Relaxed structures from a DFT study of the aqueous cleavage of the Si-O bond of Si(OH)3-OH by acid hydrolysis with H3O⁺; 1 further explicit water

They can include metastable forms and fragments. Learned potentials proposed many of the starting structures.

The reactants' complex (9 H, 6 O and 1 Si atoms, charge +1, singlet), relaxed in B3LYP-D4 in a continuum of water:
16
pbc="F F F"
O 0.787 0.314 1.087
Si 0.84 -1.21 0.485
O 2.345 -1.73 0.156
O 0.295 -2.346 1.514
O -0.101 -1.06 -0.86
O -0.892 2.349 0.348
O -1.451 1.04 -1.649
H 1.324 0.529 1.867
H 2.901 -1.23 -0.461
H -0.599 -2.27 1.881
H -0.262 -1.847 -1.406
H -1.059 1.438 -2.448
H -1.645 2.449 0.955
H -0.29 1.683 0.764
H -0.935 0.197 -1.44
H -1.259 1.694 -0.794

The products' complex (9 H, 6 O and 1 Si atoms, charge +1, singlet), relaxed in B3LYP-D4 in a continuum of water:
16
pbc="F F F"
O -2.701 0.391 0.863
Si -1.399 -0.507 0.482
O -0.855 -0.262 -1.046
O -0.065 -0.119 1.368
O 2.288 0.647 0.511
O 1.719 0.255 -1.845
O -1.925 -2.02 0.76
H -2.654 1.356 0.795
H -1.468 -0.396 -1.786
H -0.106 -0.205 2.335
H 1.405 0.393 0.93
H 2.449 1.587 0.709
H 0.756 0.074 -1.709
H 1.768 1.042 -2.411
H -1.331 -2.77 0.607
H 2.118 0.534 -0.562

An intermediate (9 H, 6 O and 1 Si atoms, charge +1, singlet), relaxed in B3LYP-D4 in a continuum of water:
16
pbc="F F F"
O -1.421 0.744 0.509
Si -0.11 0.466 -0.444
O -0.309 0.398 -2.072
O 1.388 0.437 0.221
O -0.154 -1.345 -0.373
O 0.483 -2.687 1.662
O 0.003 2.455 -0.495
H -1.903 -0.028 0.838
H 0.606 2.887 -1.126
H 1.755 1.269 0.555
H -0.818 -1.833 -0.886
H 0.109 -1.884 0.478
H 1.445 -2.808 1.716
H 0.238 -2.239 2.489
H -0.476 1.22 -2.554
H -0.837 2.948 -0.519
